Computed values

When a slab cut parallel to the (110) plane of AlAu2 (around 8 angstroms thick, outermost aluminum swapped out for gallium) is calculated with GGA-PBEsol, the work function is 4.7 eV.
We ran HSE on the (101) Br6SeTl2 surface in I4/m (film thickness 11.8 Å) and found that its E_vac − E_CBM is 4.3 eV.